First-principles data

1. Si$_{2}$H$_{2}$Cl$_{4}$ (space group P2$_{1}$/c), P = 3 GPa: HSE06+D3 V/N 20 A^3/atom